Calculated properties

Task: estimate the r²SCAN+rVV10 result for V3Se4S2 (P-6m2, no. 187).
Answer: shortest V–S distance 2.39 Å and shortest V–Se distance 2.48 Å

Q: What does r²SCAN give for Ti2Co4Al3 (P-3m1, no. 164)?
A: The shortest Co–Co bond length is 2.39 Å, the shortest Co–Al distance is 2.43 Å and the shortest Ti–Co distance is 2.46 Å.

Q: What does r²SCAN+rVV10 give for Na2(NH3)8P3H3 (P21/m, no. 11)?
A: The shortest N–H distance is 1.02 Å, the shortest P–H distance is 1.43 Å and the shortest Na–N distance is 2.46 Å.

Q: What does r²SCAN give for Mg5Pd6Pt (Immm, no. 71)?
A: The shortest Mg–Pd distance is 2.65 Å and the shortest Pd–Pt distance is 2.80 Å.

Q: What does r²SCAN give for NiPd4Zn (P4/mmm)?
A: The shortest Ni–Pd distance is 2.56 Å and the shortest Pd–Zn distance is 2.59 Å.

Task: estimate the r²SCAN result for Sc2PdGe2 (C2/m, no. 12).
Answer: shortest Pd–Ge distance 2.46 Å and shortest Sc–Ge distance 2.78 Å

Task: estimate the r²SCAN+U result for Ba5Nd8Mn4O21 (I4/m, no. 87).
Answer: shortest Mn–O distance 2.05 Å, shortest Nd–O distance 2.37 Å and shortest Ba–O distance 2.65 Å

Q: What does r²SCAN give for YCu3Te3 (Pnnm, no. 58)?
A: The shortest Cu–Te distance is 2.59 Å, the shortest Cu–Cu bond length is 2.61 Å and the shortest Y–Cu distance is 2.95 Å.

Task: estimate the r²SCAN+rVV10 result for Rb4AuBr3 (Cmmm, no. 65).
Answer: shortest Rb–Br distance 3.41 Å and shortest Rb–Au distance 3.43 Å

Task: estimate the r²SCAN result for MnFeB2 (Pmn21, no. 31).
Answer: shortest B–B bond length 1.78 Å, shortest Fe–B distance 2.15 Å and shortest Mn–B distance 2.16 Å

Task: estimate the r²SCAN+rVV10 result for Ba3PuTe4 (Cmmm, no. 65).
Answer: shortest Pu–Te distance 3.30 Å and shortest Ba–Te distance 3.43 Å

Task: estimate the r²SCAN result for HfTi2Mn9 (C2/m, no. 12).
Answer: shortest Mn–Mn bond length 2.40 Å, shortest Ti–Mn distance 2.78 Å and shortest Hf–Mn distance 2.86 Å

Task: estimate the r²SCAN+rVV10 result for La4IrTe2Se (P2/m, no. 10).
Answer: shortest La–Ir distance 2.87 Å, shortest La–Se distance 3.04 Å and shortest La–Te distance 3.20 Å

Task: estimate the r²SCAN result for CoPt15Zn4 (P4/mmm, no. 123).
Answer: shortest Co–Pt distance 2.73 Å, shortest Pt–Pt bond length 2.73 Å and shortest Pt–Zn distance 2.74 Å

Q: What does r²SCAN+U give for ScPuO4 (R-3m, no. 166)?
A: The shortest Pu–O distance is 2.09 Å and the shortest Sc–O distance is 2.13 Å.

Task: estimate the r²SCAN+rVV10 result for La2Hf2O5Te2 (I4/mmm).
Answer: shortest Hf–O distance 1.93 Å, shortest La–O distance 2.59 Å and shortest La–Te distance 3.19 Å

Q: What does r²SCAN+U give for Ba2La3Cu2CmO10 (Amm2, no. 38)?
A: The shortest Cu–O distance is 1.94 Å, the shortest Cm–O bond length is 2.31 Å, the shortest La–O distance is 2.37 Å and the shortest Ba–O distance is 2.92 Å.

Task: estimate the r²SCAN+rVV10 result for C18H30Ag6N4O18S2 (P-1, no. 2).
Answer: shortest Ag–N distance 2.15 Å and shortest Ag–O distance 2.15 Å

Q: What does r²SCAN give for MgCu2Au8 (C2/m, no. 12)?
A: The shortest Cu–Au distance is 2.69 Å and the shortest Mg–Au distance is 2.78 Å.

Task: estimate the r²SCAN result for Y2RuIrZn (Imm2, no. 44).
Answer: shortest Ru–Ir distance 2.55 Å, shortest Ru–Zn distance 2.62 Å and shortest Y–Ru distance 2.89 Å

Task: estimate the r²SCAN+U result for SrMn2(PO4)2 (P-1, no. 2).
Answer: shortest P–O distance 1.50 Å, shortest Mn–O distance 2.08 Å and shortest Sr–O distance 2.38 Å

Q: What does r²SCAN give for Mg13Ag2 (P-1)?
A: The shortest Mg–Ag distance is 2.83 Å and the shortest Mg–Mg bond length is 2.94 Å.

Task: estimate the r²SCAN result for HfTi3Mn4 (P4/mmm, no. 123).
Answer: shortest Ti–Mn distance 2.66 Å and shortest Hf–Mn distance 2.79 Å

Task: estimate the r²SCAN result for BaSc4Zn5 (P4/mmm, no. 123).
Answer: shortest Sc–Zn distance 2.82 Å and shortest Ba–Ba bond length 3.42 Å